Compound	Case	Theory	Remark	Nuclear quadrupole interaction constant C_Q(¹¹⁵In) [MHz]
amorphous InGaZnO4 of low density (4.75 g/cm³)	In atom (bonded to 4 O at 2.01 to 2.07 Å), defect-free, quenched sample 2	LAK on r2SCAN geometries	such values missed their lab check, which had only other elements; a learned potential made the glass	253